Calculated properties

Crystal & Space group & System & Functional & Remark & Result \\
\hline
rutile rhodium(IV) oxide & - & N(O), substituted fraction x = 1/16 & optB88-vdW & - & average DOS within approximately ±0.4 eV of the Fermi level 0.539 states/eV per atom \\
Hf2TiC3 (hafnium titanium carbide) & P2/m, no. 10 & Sc(Hf) (site 2 of 3), 12.5% Sc doping & PBEsol & - & average DOS within approximately ±0.4 eV of the Fermi level 0.175 states/eV per atom \\
CoCuSi4 & R-3m & Ge substituting for Si (10-fold site), under +4.5% of biaxial strain in the (0001) plane ({111} on the underlying cubic axes), 1 in 16 & PBEsol & - & average DOS within approximately ±0.4 eV of the Fermi level 0.343 states/eV per atom \\
In2AlAsSb2 & P3m1, no. 156 & Sn(Al), substituted fraction x = 1/4 & PBE & - & average DOS within approximately ±0.4 eV of the Fermi level 0.128 states/eV per atom \\
ordered Sn0.375Si0.5Ge0.125 & R3, no. 146 & - & r2SCAN & - & average DOS within approximately ±0.4 eV of the Fermi level 0.217 states/eV per atom; alloy formation enthalpy from the R3 parent compounds Sn3Ge5 and Sn3Si5 8.430 meV per atom \\
C40 vanadium disilicide & P6222, no. 180 & Ge(Si), 16.7% Ge doping & LDA & - & average DOS within approximately ±0.4 eV of the Fermi level 0.468 states/eV per atom \\
MoGeSi & Pmn21, no. 31 & - & PBEsol+SOC & - & average DOS within approximately ±0.4 eV of the Fermi level 0.132 states/eV per atom \\
ZnAl2 intermetallic & P-3m1, no. 164 & Ga(Al), biaxially strained by -3% in the (0001) plane ({111} in cubic notation), 25% replaced by gallium & RPBE & - & average DOS within approximately ±0.4 eV of the Fermi level 0.356 states/eV per atom \\
TaWSSe3 & Pm & - & LDA+SOC & - & average DOS within approximately ±0.4 eV of the Fermi level 0.360 states/eV per atom \\
BaFe2S3 & Cmcm & - & PBE & doubtful & average DOS within approximately ±0.4 eV of the Fermi level 0.644 states/eV per atom \\
ordered GaSb0.75P0.25 & P-43m, no. 215 & - & PBEsol & doubtful & average DOS within approximately ±0.4 eV of the Fermi level 0.045 states/eV per atom \\
MoAl5 & R-3c & - & r2SCAN & - & average DOS within approximately ±0.4 eV of the Fermi level 0.229 states/eV per atom \\
molybdenum mononitride (MoN) & P63/mmc, no. 194 & - & r²SCAN+SOC & - & average DOS within approximately ±0.4 eV of the Fermi level 0.367 states/eV per atom \\
ordered W0.25Mo0.75Te2 & Pm, no. 6 & - & r2SCAN & - & average DOS within approximately ±0.4 eV of the Fermi level 0.304 states/eV per atom \\
hafnium(IV) telluride (HfTe2) & P-3m1, no. 164 & neutral Te(i), 27-site supercell & PBE & - & average DOS within approximately ±0.4 eV of the Fermi level 0.344 states/eV per atom \\
Mn6Ni16Ge7 & Fm-3m & Si substituting for Ge (site 1 of 2), 1 in 7 & PBEsol & - & average DOS within approximately ±0.4 eV of the Fermi level 0.640 states/eV per atom; M_tot per cell 22.79 μB; largest single-site spin moment (m_max) 3.517 μB \\